DFT results

| Compound | Space group | System | Theory | Remark | Result |
|---|---|---|---|---|---|
| β-trigermanium tetranitride | P63/m | - | GGA-PBE | - | calculated E_gap 2.21 eV |
| In3Al3AsSb5 | Pmm2 | neutral point defect Sb_In (site 3 of 3), 24-atom supercell | HSE | - | calculated largest spacing between adjacent energy levels near the Fermi level 0.214 eV; calculated E_LUMO − E_HOMO 0.214 eV |
| herzenbergite (stannous sulfide) | - | point defect Br_S, +2.4% biaxial strain in the (100) plane, 1/16 doping | DFT-LDA | doubtful: it includes the strain energy of another functional's geometry | energy of substitution 0.08 eV |
| (10-10) Au2CuSn3 surface | P-3m1 | film 7.4 angstroms in thickness | GGA-PBEsol | - | average nearest-neighbor distance ⟨d_NN⟩ 2.659 Å; slab thickness between the outermost nuclei 5.937 Å; minimum interatomic distance 2.586 Å |